1. NaP₃ in No. 166: DFT (PBEsol) (remark: without LO-TO splitting) ω_max(Γ) 744 cm^-1
2. MoPt2Al in P4/mmm: AM05 (remark: without LO-TO splitting) ω_max(Γ) 335 cm^-1
3. HgMg₅O₆ in No. 10: DFT (PBEsol) (remark: without LO-TO splitting) ω_max(Γ) 610 cm^-1
4. GaIn₂YN₄ in No. 111: DFT (PBEsol) (remark: without LO-TO splitting) ω_max(Γ) 616 cm^-1